Calculated properties

GGA-PBEsol gives the hafnium molybdenum gallium carbide HfMo$_{3}$Ga$_{2}$C$_{2}$ (P3m1, #156) an elastic constant C$_{33}$ of 293.0 GPa, an elastic constant C$_{44}$ of 142.3 GPa, a Hill-averaged Poisson ratio of 0.262, a longitudinal wave speed c$_{L}$ in a polycrystal of 5.981 km s⁻¹, a transverse sound velocity v$_{t}$ of the polycrystalline aggregate of 3.395 km s⁻¹ and a θ$_{D}$ from the mean sound velocity of 470.4 K.
GGA-PBEsol gives Ca2AuN (R-3m, rhombohedral) an elastic constant C$_{33}$ of 110.2 GPa, an elastic constant C$_{44}$ of 32.25 GPa, a Hill-averaged Poisson ratio of 0.278, a longitudinal wave speed c$_{L}$ in a polycrystal of 4.109 km s⁻¹, a transverse sound velocity v$_{t}$ of the polycrystalline aggregate of 2.277 km s⁻¹ and a θ$_{D}$ from the mean sound velocity of 280.3 K.
GGA-PBEsol gives CsK2Ag3Sb2 (R-3m) an elastic constant C$_{33}$ of 35.40 GPa, an elastic constant C$_{44}$ of 15.48 GPa, a Hill-averaged Poisson ratio of 0.260, a longitudinal wave speed c$_{L}$ in a polycrystal of 2.714 km s⁻¹, a transverse sound velocity v$_{t}$ of the polycrystalline aggregate of 1.546 km s⁻¹ and a θ$_{D}$ from the mean sound velocity of 162.3 K.
GGA-PBEsol gives PdCu$_{2}$Sn$_{2}$ intermetallic (P$\bar{6}$m2, #187) an elastic constant C$_{33}$ of 229.6 GPa, an elastic constant C$_{44}$ of 28.93 GPa, a direction-averaged Drude plasma frequency of 5.760 eV, a free-carrier plasma energy in the ab plane of 6.110 eV, an unscreened plasma frequency along c of 4.986 eV and an orientationally averaged ρλ figure of merit of 13.72 10⁻¹⁶ Ω m².
DFT-LDA gives the silver zinc lead telluride Ag$_{2}$ZnPbTe$_{4}$ (I$\bar{4}$, #82) an elastic constant C$_{33}$ of 60.29 GPa, an elastic constant C$_{44}$ of 20.39 GPa, a Hill-averaged Poisson ratio of 0.363, a longitudinal wave speed c$_{L}$ in a polycrystal of 3.224 km s⁻¹, a transverse sound velocity v$_{t}$ of the polycrystalline aggregate of 1.494 km s⁻¹ and a θ$_{D}$ from the mean sound velocity of 159.1 K.
HSE gives the zirconium gallium silicide ZrGa$_{2}$Si (P4/mmm, #123) an elastic constant C$_{33}$ of 114.6 GPa, an elastic constant C$_{44}$ of 45.75 GPa, a Hill-averaged Poisson ratio of 0.371, a longitudinal wave speed c$_{L}$ in a polycrystal of 4.831 km s⁻¹, a transverse sound velocity v$_{t}$ of the polycrystalline aggregate of 2.185 km s⁻¹ and a θ$_{D}$ from the mean sound velocity of 286.9 K.
GGA-PBEsol gives SrCdO2 (R-3m, rhombohedral) an elastic constant C$_{33}$ of 168.4 GPa, an elastic constant C$_{44}$ of 42.02 GPa, a Hill-averaged Poisson ratio of 0.340, a longitudinal wave speed c$_{L}$ in a polycrystal of 5.073 km s⁻¹, a transverse sound velocity v$_{t}$ of the polycrystalline aggregate of 2.500 km s⁻¹ and a θ$_{D}$ from the mean sound velocity of 341.5 K.
rVV10 predicts that Sn3S2Se2Te2 (P3m1) has an elastic constant C$_{33}$ of 32.61 GPa, an elastic constant C$_{44}$ of 7.40 GPa and a Hill-averaged Poisson ratio of 0.339.